First-principles data

Within r2SCAN+rVV10 on rescaled rev-vdW-DF2 geometries, As in place of one Si atom 5.4 Å below the Si-terminated C49-TiSi2(021) surface (axes a < c < b) (remark: the same calculation in rev-vdW-DF2 missed its lab check on pure metals; the real surface would probably be partly covered by its own adatoms) is found to have a substitutional impurity formation energy (μ_As set by gaseous AsH₃ minus 3/2 H₂, μ_Si by bulk solid Si) of -0.39 eV.